Simulation summary

Ni2CuAuSe8 (C2/m) by r2SCAN+rVV10 → average Se-site bond length (3 nearest neighbors) 2.430 Å
InGa2Se3 (C2/m) by r2SCAN+D3(BJ) → average Se-site bond length (3 nearest neighbors) 2.532 Å
ZrTaSnSe6 (Cm) by r2SCAN+rVV10 → average Se-site bond length (3 nearest neighbors) 2.676 Å
Cd2Al3GaSe8 (C2) by HSE → average Se-site bond length (3 nearest neighbors) 2.490 Å
Sn3Se4 (P2_1/c, No. 14) by r2SCAN+rVV10 → average Se-site bond length (3 nearest neighbors) 2.788 Å
HfTiSe4 (C2/m, No. 12) by r2SCAN+D3(BJ) → average Se-site bond length (3 nearest neighbors) 2.608 Å
NbSn2Se6 (C2/m, No. 12) by r2SCAN+D3(BJ) → average Se-site bond length (3 nearest neighbors) 2.685 Å
Sn2GeZnSe4 (Pm) by r2SCAN+rVV10 → average Se-site bond length (3 nearest neighbors) 2.605 Å
TiPtSe4 (P2/m) by r2SCAN+D3(BJ) → average Se-site bond length (3 nearest neighbors) 2.543 Å
PtNb2Se6 (C2/m, No. 12) by r2SCAN+D3(BJ) → average Se-site bond length (3 nearest neighbors) 2.576 Å